Computed values

tetragonal TaRh (P4/nmm, tetragonal) by PET-OMat-S (machine-learned potential) => Voigt–Reuss–Hill shear modulus 57.12 GPa, Hill Young's modulus E$_{H}$ 156.8 GPa, elastic constant C$_{11}$ 256.3 GPa, elastic constant C$_{12}$ 226.0 GPa, elastic constant C$_{13}$ 164.8 GPa, elastic constant C$_{33}$ 244.4 GPa